DFT results

r2SCAN+rVV10 gives CaGa6Te10 (C2) a band centre from the valence band top (filled shells, Te 5p) of -2.36 eV.
r2SCAN+rVV10 predicts that rhombohedral InTe (R3̄m) has a band centre from the valence band top (filled shells, Te 5p) of -2.78 eV.